DFT results

r2SCAN+U run on LuFe2O4 (#6) finished: hole mass along the a-axis = 2.2 m₀, hole effective mass along b = 31 m₀
r2SCAN+rVV10 run on NH4Cl (ammonium chloride) (#186) finished: m* of holes parallel to the (001) plane = 35 m₀